compound & space group & functional & theoretical bandgap energy [eV] \\
\hline
ScAsSe3 & P21/m & optB88-vdW & 0.79 \\